According to PBEsol, Ga substituting for Ge (site 2 of 2) in Zr3Ge3N8 (C2) (1 in 6) has a substitution energy of 0.60 eV. At the PBE level, a Fe dopant on a Co site (site 2 of 2) in orthorhombic Co3NiSi8 (#69) (sublattice concentration 1/6) shows a substitution energy of 0.52 eV. According to PBEsol, a Co dopant on a Ni site (6-fold site) in tetragonal trinickel tetrasulfide (Ni3S4) (#141) (sublattice concentration 1/12) has a substitution energy of -0.48 eV. At the PET-OMAD-S (machine-learned potential) level, a B dopant on a Si site (site 4 of 4) in monoclinic ordered Sn0.1Si0.4Ge0.5 (#8) (sublattice concentration 1/12) shows a substitution energy of 0.78 eV. According to PBE+D3, a Ga dopant on an Al site in alpha-aluminium trifluoride (#167) (sublattice concentration 1/8) (remark: doubtful: it includes the strain energy of another functional's geometry) has a substitution energy of 3.95 eV. According to MACE-MPA-0 (machine-learned potential), a C dopant on a N site (next to 1 Ga and 5 Sc) in monoclinic Sc3InGa2N6 (#8) (sublattice concentration 1/12) has a substitution energy of 2.82 eV. At the PBE level, an Al dopant on a Sn site in tetragonal SnSi2 (#119) (sublattice concentration 1/10) (remark: doubtful: it includes the strain energy of another functional's geometry) shows a substitution energy of 0.20 eV. According to SevenNet-0 (machine-learned potential), a S dopant on a Se site (site 3 of 3) in trigonal ordered CdSe0.5Te0.5 (#156) (sublattice concentration 1/9) has a substitution energy of 0.06 eV. At the r²SCAN+D3(BJ)-ATM level, Cd substituting for Al (next to 2 As and 2 P) in Al2InGaP3As (Cm) (1 in 12) shows a substitution energy of 2.07 eV. At the PBE level, a Zr dopant on a Sr site in cubic SrPt2 (#227) (sublattice concentration 1/8) shows a substitution energy of 0.91 eV. At the revPBE+D3(BJ) level, Sb substituting for As (site 1 of 2) in Al5P3As2 (R3m) (1 in 6) (remark: doubtful: it includes the strain energy of another functional's geometry) shows a substitution energy of 1.09 eV. At the PBEsol level, an Al dopant on a Ge site in orthorhombic ordered Ge0.5Si0.5O2 (#20) (sublattice concentration 1/4) shows a substitution energy of -0.98 eV.